Calculated properties

With RPBE on rescaled rev-vdW-DF2 geometries, we obtain for inward migration of F at the NiSi₂(111) surface with Si termination (2.0 F atoms/nm², from its most stable site on the surface to that up to 2.58 Å deep) (remark: not checked against measurements; a whole plane shifted sideways, so it may depend on the slab's size; a lower route may have been missed) a zero-point-exclusive overall barrier height of 4.57 eV.

Calculations on a C atom (bonded to 3 H and O) of intact adsorbed MeOH on pristine NiAl (110) facet (coverage 1.08 per nm²) with r2SCAN+rVV10 yield a d_C-H of 1.09 angstrom, a d_C-O of 1.45 angstrom and a height z (z = 0 at the top heavy atom of the adsorbate-free surface) of 3.1 angstrom.

With scalar-relativistic CCSD(T), we obtain for a neutral Ge atom interacting with a neutral Ag atom in vacuum (lowest electronic state found, relative to the separate atoms) (remark: not checked against measurements) a pair interaction energy at an interatomic distance of 0.8 Å of 429.0 eV, a pair interaction energy at an interatomic distance of 0.9 Å of 270.7 eV, a pair interaction energy at an interatomic distance of 1 Å of 169.9 eV, a pair interaction energy at an interatomic distance of 1.1 Å of 104.8 eV, a pair interaction energy at an interatomic distance of 1.2 Å of 64.76 eV and a pair interaction energy at an interatomic distance of 1.3 Å of 40.22 eV.

With rev-vdW-DF2, we obtain for Sc(CH3CH(CH2)CH3)I2 adsorbed on Al/Sc-terminated Al3Sc(111) a q_ads (Bader) of -0.42 e, a work function change upon adsorption at one adsorbate per 1.16 nm² of -0.17 eV and a harmonic ν_max of the adsorbate of 3013 cm-1.

With r2SCAN+rVV10//rev-vdW-DF2, we obtain for H atom transfer from adsorbed CH₂OH to the Si-terminated C54-TiSi₂(111) surface, leaving HCHO* (remark: not checked against measurements) a reaction energy E_rxn, non-interacting separate adsorbates of -0.64 eV.

Calculations on the reaction aniline → NHPh* + H* (by N-H scission) on hydroxylated monoclinic HfO2(-111), with 2.3 terminal OH and 2.3 bridging OH per nm² (1.31 nm² cell, gas at 10 Pa) with transition-state theory on ωB97M-V//r2SCAN+rVV10 (remark: r2SCAN+rVV10 missed its lab check on sticking probabilities; the adsorbed and transition states count from slightly different forms of the surface; the reference surface relaxed to a lower form; the surface rearranged as it relaxed; with estimated vibrations) yield a common logarithm of the forward reaction rate coefficient (per second, from the adsorbed state) at 250 °C of 3.0.

With r2SCAN+rVV10, we obtain for the reaction O-H* + AlMe2(OiPr) → O-AlMe(OiPr)* + CH4 (AlMe2(OiPr) = isopropoxodimethylaluminium) on a-SiO₂ (4.1 OH/nm²) (1.45 nm² cell) (remark: one patch of a glass that a learned potential made; the slab has a lower form) a H–C separation at the saddle point for the bond that forms of 1.56 angstrom, an Al–O separation at the saddle point for the bond that forms of 1.82 angstrom, a dTS(O–H) of the bond cleaved in the reaction of 1.10 angstrom, a dTS(Al–C) of the bond cleaved in the reaction of 2.06 angstrom and a lower bound on the imaginary frequency of the transition state of 487 cm-1.

With r2SCAN+rVV10, we obtain for the etch step (*N)SiF3 + H2O(g) + H2O(g) → *NH + H2O(g) + SiF3(OH)(g) (H2O breaking the last Si-N back bond, with a second H2O as the proton's relay; once the site has reacted with 2 HF; the site also has a dative bond) on NH₂/NH-terminated β-Si₃N₄(0001) (6.0 and 6.0 nm⁻², respectively) (1.50 nm² cell) (remark: not checked against measurements; other bonds change too; the by-product is still bonded; the reference surface relaxed to a lower form) a reaction energy to the adsorbed products, referenced to the separated reactants, excluding desorption of -1.66 eV and an E_des of both gaseous products of 1.44 eV.